Crystal & System & Theory & Remark & Result \\
\hline
the aqueous reaction HF + Sn(OH)2(CH3)(OSn(OH)2(CH3)) → SnF(OH)2(CH3) + Sn(OH)3(CH3) & undissociated molecules at 1 mol/L in pure water, no explicit solvent & ωB97M-V/SMD//B3LYP-D4 & checked against only a few measurements; the continuum hydrates HF too weakly & reaction free energy at 25 °C -47.1 kJ/mol; reaction electronic energy -20.6 kJ/mol \\
aqueous reaction H2O + H8O13Si8 (SMILES O[Si]12O[SiH]3O[SiH]4O[SiH]5O[SiH](O3)O[SiH](O[SiH](O5)O[SiH](O4)O1)O2) → H10O14Si8 (SMILES O[SiH]1O[SiH]2O[SiH]3O[SiH](O1)O[SiH]1O[SiH](O3)O[SiH](O2)O[Si](O)(O)O1) & undissociated molecules at 1 mol/L in pure water, no explicit solvent & r2SCAN-D4/SMD//B3LYP-D4 & checked against only a few measurements & reaction free energy at 25 °C 18.2 kJ/mol \\
solution-phase reaction NH2OH + SiF(NH2)2(NHSiH3) → SiF(NH2)2(ONH2) + SiH3(NH2) (solvent: water) & undissociated molecules at 1 mol/L in pure water, no explicit solvent & r2SCAN-D4/SMD//B3LYP-D4 & checked against only a few measurements & reaction free energy at 25 °C -27.9 kJ/mol \\
solution-phase reaction SiF(NHSiH3)3 + H2O → SiH3(NH2) + SiF(OH)(NHSiH3)2 (solvent: water) & undissociated molecules at 1 mol/L in pure water, no explicit solvent & ωB97M-V/SMD//B3LYP-D4 & checked against only a few measurements & reaction free energy at 25 °C -34.7 kJ/mol; reaction electronic energy -17.3 kJ/mol \\
solution-phase reaction H2O + SiH(OH)(AsH2)(SiH3) → Si(OH)2(AsH2)(SiH3) + H2 (solvent: water) & undissociated molecules at 1 mol/L in pure water, no explicit solvent & r2SCAN-D4/SMD//B3LYP-D4 & checked against only a few measurements & reaction free energy at 25 °C -83.0 kJ/mol \\
Ti(OH)3(OTi(OH)3) + H2O → 2 Ti(OH)4 in water & undissociated molecules at 1 mol/L in pure water, no explicit solvent & DLPNO-CCSD(T)/CBS//B3LYP-D4 plus ωB97M-V/SMD solvation & checked against only a few measurements & reaction free energy at 25 °C 25.3 kJ/mol \\
solution-phase reaction SiH2(NH2)(NHSiH3) + H3PO4 → P(O)(OH)2(OSiH2NH2) + SiH3(NH2) (solvent: water) & undissociated molecules at 1 mol/L in pure water, no explicit solvent & r2SCAN-D4/SMD//B3LYP-D4 & checked against only a few measurements & reaction free energy at 25 °C -46.4 kJ/mol \\
aqueous HF + Si(NH2)3(NHSi(OH)3) reaction that gives SiF(NH2)3 + Si(OH)3(NH2) & undissociated molecules at 1 mol/L in pure water, no explicit solvent & ωB97M-V/C-PCM//B3LYP-D4 & checked against only a few measurements & reaction free energy at 25 °C -86.9 kJ/mol \\
Si(OH)3(OAl(OH)2(H2O)) → P(O)(OH)2(OAl(OH)2(H2O)) step in water (consuming H3PO4 and releasing Si(OH)4) & undissociated molecules at 1 mol/L in pure water, no explicit solvent & r2SCAN-D4/SMD//B3LYP-D4 & checked against only a few measurements & reaction free energy at 25 °C -21.8 kJ/mol \\
solution-phase reaction HF + Si(OH)3(NHSiH3) → SiH3(NH2) + SiF(OH)3 (solvent: water) & undissociated molecules at 1 mol/L in pure water, no explicit solvent & r2SCAN-D4/SMD//B3LYP-D4 & checked against only a few measurements; the continuum hydrates HF too weakly & reaction free energy at 25 °C -76.7 kJ/mol \\
the aqueous reaction HBr + Ga(OH)2(AsH2)(H2O) → AsH3 + GaBr(OH)2(H2O) & undissociated molecules at 1 mol/L in pure water, no explicit solvent & LC-ωPBE-D3(BJ)/SMD//B3LYP-D4 & checked against only a few measurements & reaction free energy at 25 °C -75.1 kJ/mol \\
solution-phase reaction HF + Si(OH)(GeH3)(SiH3)2 → SiF(OH)(GeH3)(SiH3) + SiH4 (solvent: water) & undissociated molecules at 1 mol/L in pure water, no explicit solvent & LC-ωPBE-D3(BJ)/SMD//B3LYP-D4 & checked against only a few measurements; the continuum hydrates HF too weakly & reaction free energy at 25 °C -119.0 kJ/mol \\
the aqueous reaction Si(NH2)(OSiH3)2(NHSiH3) + H3PO4 → SiH3(NH2) + Si(NH2)(OSiH3)2(OP(O)(OH)2) & undissociated molecules at 1 mol/L in pure water, no explicit solvent & ωB97M-V/C-PCM//B3LYP-D4 & checked against only a few measurements & reaction free energy at 25 °C -33.9 kJ/mol \\
aqueous HCl + Zr(OH)3(OHf(OH)3) reaction that gives HfCl(OH)3 + Zr(OH)4 & undissociated molecules at 1 mol/L in pure water, no explicit solvent & LC-ωPBE-D3(BJ)/SMD//B3LYP-D4 & checked against only a few measurements & reaction free energy at 25 °C -37.2 kJ/mol \\
the aqueous reaction SiHF2(GeH3) + H2O → SiHF2(OH) + GeH4 & undissociated molecules at 1 mol/L in pure water, no explicit solvent & DLPNO-CCSD(T)/CBS//B3LYP-D4 plus ωB97M-V/SMD solvation & checked against only a few measurements & reaction free energy at 25 °C -115.3 kJ/mol \\
the aqueous reaction H2O + Si(OH)3(CH2SiH3) → SiH3(CH3) + Si(OH)4 & undissociated molecules at 1 mol/L in pure water, no explicit solvent & DLPNO-CCSD(T)/CBS//B3LYP-D4 plus ωB97M-V/SMD solvation & checked against only a few measurements & reaction free energy at 25 °C -96.1 kJ/mol \\
aqueous-phase reaction between H3PO4 and Si(OH)2(OSiH3)2 giving Si(OH)(OSiH3)2(OP(O)(OH)2) and H2O & undissociated molecules at 1 mol/L in pure water, no explicit solvent & DLPNO-CCSD(T)/CBS//B3LYP-D4 plus ωB97M-V/SMD solvation & checked against only a few measurements & reaction free energy at 25 °C 3.9 kJ/mol \\
formation of Al(OH)2(OOH)(H2O) and Al(OH)3(H2O) from H2O2 and Al(OH)2(OAl(OH)2(H2O))(H2O) in aqueous solution & undissociated molecules at 1 mol/L in pure water, no explicit solvent & r2SCAN-D4/SMD//B3LYP-D4 & checked against only a few measurements & reaction free energy at 25 °C 56.1 kJ/mol \\
aqueous-phase reaction between H3PO4 and Ge(OH)3(NH2) giving P(O)(OH)2(OGe(OH)3) and NH3 & undissociated molecules at 1 mol/L in pure water, no explicit solvent & ωB97M-V/SMD//B3LYP-D4 & checked against only a few measurements & reaction free energy at 25 °C -16.1 kJ/mol; reaction electronic energy -26.8 kJ/mol \\
solution-phase reaction NH3 + SiH(SiH3)3 → SiH(NH2)(SiH3)2 + SiH4 (solvent: water) & undissociated molecules at 1 mol/L in pure water, no explicit solvent & ωB97M-V/SMD//B3LYP-D4 & checked against only a few measurements & reaction free energy at 25 °C -24.6 kJ/mol; reaction electronic energy -16.1 kJ/mol \\
the aqueous reaction HF + SiH3(GeH3) → SiH3F + GeH4 & undissociated molecules at 1 mol/L in pure water, no explicit solvent & DLPNO-CCSD(T)/CBS//B3LYP-D4 plus ωB97M-V/SMD solvation & checked against only a few measurements; the continuum hydrates HF too weakly & reaction free energy at 25 °C -96.5 kJ/mol \\
solution-phase reaction HF + Si(SiH3)(OSiH3)3 → SiF(SiH3)(OSiH3)2 + SiH3(OH) (solvent: water) & undissociated molecules at 1 mol/L in pure water, no explicit solvent & ωB97M-V/SMD//B3LYP-D4 & checked against only a few measurements; the continuum hydrates HF too weakly & reaction free energy at 25 °C -27.3 kJ/mol; reaction electronic energy -21.3 kJ/mol \\
solution-phase reaction Si(NH2)(NHSiH3)3 + H2O → SiH3(NH2) + Si(OH)(NH2)(NHSiH3)2 (solvent: water) & undissociated molecules at 1 mol/L in pure water, no explicit solvent & ωB97M-V/SMD//B3LYP-D4 & checked against only a few measurements & reaction free energy at 25 °C -39.2 kJ/mol; reaction electronic energy -21.9 kJ/mol \\
transformation of SiF2(SiH3)2 + H3PO4 into SiF2(SiH3)(OP(O)(OH)2) + SiH4 with H2O as the solvent & undissociated molecules at 1 mol/L in pure water, no explicit solvent & LC-ωPBE-D3(BJ)/SMD//B3LYP-D4 & checked against only a few measurements & reaction free energy at 25 °C -105.8 kJ/mol \\
the aqueous reaction H2O + Si(OH)3(OIn(OH)2(H2O)) → Si(OH)4 + In(OH)3(H2O) & undissociated molecules at 1 mol/L in pure water, no explicit solvent & r2SCAN-D4/SMD//B3LYP-D4 & checked against only a few measurements & reaction free energy at 25 °C 11.9 kJ/mol \\
solution-phase reaction HF + GeH4 → GeH3F + H2 (solvent: water) & undissociated molecules at 1 mol/L in pure water, no explicit solvent & DLPNO-CCSD(T)/CBS//B3LYP-D4 plus ωB97M-V/SMD solvation & checked against only a few measurements; the continuum hydrates HF too weakly & reaction free energy at 25 °C -23.2 kJ/mol \\
the aqueous reaction HF + SiH(OH)(SiH3)2 → SiHF(SiH3)2 + H2O & undissociated molecules at 1 mol/L in pure water, no explicit solvent & ωB97M-V/C-PCM//B3LYP-D4 & checked against only a few measurements & reaction free energy at 25 °C -29.2 kJ/mol \\
the aqueous reaction HCl + Zr(OH)3(OZr(OH)3) → ZrCl(OH)3 + Zr(OH)4 & undissociated molecules at 1 mol/L in pure water, no explicit solvent & DLPNO-CCSD(T)/CBS//B3LYP-D4 plus ωB97M-V/SMD solvation & checked against only a few measurements & reaction free energy at 25 °C -31.0 kJ/mol \\
aqueous-phase reaction between H3PO4 and Si(OH)(OSiH3)(NHSiH3)2 giving Si(OH)(OSiH3)(NHSiH3)(OP(O)(OH)2) and SiH3(NH2) & undissociated molecules at 1 mol/L in pure water, no explicit solvent & ωB97M-V/SMD//B3LYP-D4 & checked against only a few measurements & reaction free energy at 25 °C -32.7 kJ/mol; reaction electronic energy -40.7 kJ/mol \\
aqueous-phase reaction between H3PO4 and Si(OH)(OSiH3)2(NHSiH3) giving Si(OH)(OSiH3)2(OP(O)(OH)2) and SiH3(NH2) & undissociated molecules at 1 mol/L in pure water, no explicit solvent & ωB97M-V/C-PCM//B3LYP-D4 & checked against only a few measurements & reaction free energy at 25 °C -32.8 kJ/mol \\
solution-phase reaction H2O2 + SiH(GeH3)3 → H2O + SiH(GeH3)2(OGeH3) (solvent: water) & undissociated molecules at 1 mol/L in pure water, no explicit solvent & LC-ωPBE-D3(BJ)/SMD//B3LYP-D4 & checked against only a few measurements & reaction free energy at 25 °C -401.7 kJ/mol \\
solution-phase reaction CH3C(O)OOH + SiHF(SiH3)2 → CH3COOH + SiHF(SiH3)(OSiH3) (solvent: water) & undissociated molecules at 1 mol/L in pure water, no explicit solvent & LC-ωPBE-D3(BJ)/SMD//B3LYP-D4 & checked against only a few measurements & reaction free energy at 25 °C -520.7 kJ/mol \\